Computed values

[LDA] Ag2HgBr4 (I-42m), neutral Br-on-Hg antisite, 35-atom cell: total spin magnetic moment of the cell = 0.994 Bohr magnetons, maximum atom-resolved spin moment = 0.110 Bohr magnetons
[PBEsol] InSnI3 (Cmcm), tellurium-for-iodine substitution (site 2 of 2), 1-in-18 replacement: lattice parameter a = 4.452 angstrom, b = 14.73 angstrom, cell length c = 11.51 angstrom, mean dopant–neighbour distance over the 4 closest atoms = 3.094 angstrom, change in cell volume per atom = -1.299 %
[r2SCAN] CuRhSiS4 (Imma): lattice parameter a = 6.840 angstrom, b = 6.994 angstrom, cell length c = 9.651 angstrom
[vdW-DF] M-fergusonite LuNbO4, scandium-for-lutetium substitution, 1-in-4 replacement (remark: doubtful: it includes the strain energy of another functional's geometry): substitution energy = 0.56 eV
[LDA] TiCrAlC (11-20) surface (P-6m2), 5.8 Å slab (remark: doubtful: it includes the strain energy of another functional's geometry): surface energy γ = 2.83 J/m²
[HSE06] BaCuO2 (P3121), neutral O interstitial, 36-atom cell: DOS near EF (about ±0.4 eV) = 0.215 states/eV per atom
[TASK] Ti2TaMo3 (P3m1), neutral antisite titanium on the tantalum sublattice, 36 atoms per supercell: DOS near EF (about ±0.4 eV) = 0.917 states/eV per atom
[r2SCAN] Ge7Si4C (Cm), neutral H interstitial, 36-atom cell: largest displacement of a host atom = 0.541 angstrom